{"compound": "LaMn₃Ge₂", "space_group": "P6₃/mmc, no. 194", "method": "r2SCAN meta-GGA", "reflectance at 450 nm [%]": 36, "reflectance at 550 nm [%]": 45, "reflectance at 633 nm [%]": 42, "reflectance at 650 nm [%]": 43}
{"compound": "Y₃Ru₂Cu", "space_group": "P4/mmm, no. 123", "method": "r2SCAN meta-GGA", "reflectance at 450 nm [%]": 42, "reflectance at 550 nm [%]": 56, "reflectance at 633 nm [%]": 53, "reflectance at 650 nm [%]": 53}
{"compound": "Sc3Rh", "space_group": "Pnma", "method": "r2SCAN meta-GGA", "reflectance at 450 nm [%]": 42, "reflectance at 550 nm [%]": 50, "reflectance at 633 nm [%]": 54, "reflectance at 650 nm [%]": 54}
{"compound": "Hf₄PtZn₃", "space_group": "Pmm2, no. 25", "method": "r2SCAN meta-GGA", "reflectance at 450 nm [%]": 42, "reflectance at 550 nm [%]": 48, "reflectance at 633 nm [%]": 52, "reflectance at 650 nm [%]": 55}
{"compound": "modified-fluorite RuO₂", "method": "r2SCAN meta-GGA", "reflectance at 450 nm [%]": 19, "reflectance at 550 nm [%]": 41, "reflectance at 633 nm [%]": 57, "reflectance at 650 nm [%]": 59}
{"compound": "AgZn₄Ga₅", "space_group": "C2/m, no. 12", "method": "r2SCAN meta-GGA", "reflectance at 450 nm [%]": 82, "reflectance at 550 nm [%]": 83, "reflectance at 633 nm [%]": 82, "reflectance at 650 nm [%]": 81}
{"compound": "Ho₂Sb₅", "space_group": "P2₁/m, no. 11", "method": "r2SCAN+rVV10", "reflectance at 450 nm [%]": 54, "reflectance at 550 nm [%]": 54, "reflectance at 633 nm [%]": 55, "reflectance at 650 nm [%]": 54}
{"compound": "MnZn₂", "space_group": "P6/mmm, no. 191", "method": "r2SCAN meta-GGA", "reflectance at 450 nm [%]": 51, "reflectance at 550 nm [%]": 53, "reflectance at 633 nm [%]": 56, "reflectance at 650 nm [%]": 56}